Crystal & Symmetry & System & Method & Remark & Result & expt. \\
\hline
Ag4Zn5Al & P4/mmm & (110) surface, 7.9 Å film & DFT-PBEsol & - & calculated E$_{g}$ 0.0 eV & - \\
AuBaMg & - & (101) film, about 12 Å thick (on the ordered crystal's own axes), with Cu for the outermost Au & DFT-HSE06 & - & calculated E$_{g}$ 0.0 eV & - \\
Co$_{2}$Ge & - & (100) film, about 7 Å thick, with Ni for the outermost Co & HISS & - & mean density of states in a window of roughly ±0.2 eV centred on E$_{F}$ 0.228 states/eV per atom; spin polarization P close to the Fermi level 41.07 %; largest single-site spin moment (m$_{max}$) 1.858 Bohr magnetons & - \\
CTaTiZn & - & (11-20) film, about 9 Å thick (on the ordered crystal's own axes), with Hf for the outermost Ti & MS-B86bl & - & work function φ 2.9 eV & - \\
NiGeO3 & R-3 & (0001) surface, 4.5 Å film & r²SCAN+rVV10 & - & largest single-site spin moment (m$_{max}$) 1.587 Bohr magnetons & - \\
AuMn$_{3}$N & No. 221 & - & DFT-r2SCAN & not the ground state & mean density of states in a window of roughly ±0.4 eV centred on E$_{F}$ 0.255 states/eV per atom; spin polarization P close to the Fermi level -16.09 %; largest single-site spin moment (m$_{max}$) 3.465 Bohr magnetons & - \\
CrGa$_{2}$Sb$_{2}$ & No. 72 & - & PET-OMat-S (machine-learned potential) & - & average volume per atom 21 Å^3/atom & - \\
ordered Ga$_{0.375}$Al$_{0.625}$P$_{0.5}$As$_{0.5}$ & No. 1 & Sn atom occupying a Ga lattice site (Sn$_\text{Ga}$) (site 3 of 3), 1 in 6 & DFT-r2SCAN & doubtful & substitutional energy 1.8 eV & - \\
CoCrGe & No. 194 & Si atom occupying a Ge lattice site (Si$_\text{Ge}$), 1 in 12 & DFT-HSE06 & - & mean density of states in a window of roughly ±0.4 eV centred on E$_{F}$ 0.419 states/eV per atom; spin polarization P close to the Fermi level -8.09 %; net μ$_{spin}$ per cell 48.15 Bohr magnetons; largest single-site spin moment (m$_{max}$) 3.288 Bohr magnetons & - \\
NiAs-type CoSb & P63/mmc & (11-20) surface, 3.8 Å film & SevenNet-0 (machine-learned potential) & - & surface formation energy 0.9 J/m2 & - \\
Co$_{2}$MgNb & - & (110) film, about 11 Å thick, with Ga for the outermost Mg & DFT-r2SCAN & - & mean density of states in a window of roughly ±0.2 eV centred on E$_{F}$ 0.539 states/eV per atom; spin polarization P close to the Fermi level 38.09 %; largest single-site spin moment (m$_{max}$) 1.470 Bohr magnetons & - \\
Ga$_{4}$V$_{2}$Zr & No. 139 & - & DFT-PBEsol & - & average volume per atom 15 Å^3/atom & - \\
CaCl$_{2}$ & - & (101) film, about 14 Å thick, with Br for the outermost Cl & HISS & - & CBM depth below vacuum 2.0 eV & - \\
In3Al3P2As4 & P3m1 & neutral P-on-As antisite (site 4 of 4), 48-atom cell & DFT-HSE06 & - & calculated largest gap near E$_{F}$ 1.328 eV; calculated HOMO-LUMO energy gap ΔE$_{HL}$ 1.328 eV & - \\
CdO & Pm-3n & (110) surface, 8.8 Å film & MACE-MPA-0 (machine-learned potential) & - & surface formation energy 0.5 J/m2 & CdO (Fm-3m): mean surface energy 0.5 J/m² (rough surface enthalpy from heat of dissolution of powder, heat of solution calorimetry) \\
ordered YTe$_{0.5}$Se$_{0.5}$(1 1 0) surface & No. 99 & 8.7 Å film & DFT-r2SCAN & - & mean density of states in a window of roughly ±0.2 eV centred on E$_{F}$ 0.403 states/eV per atom & - \\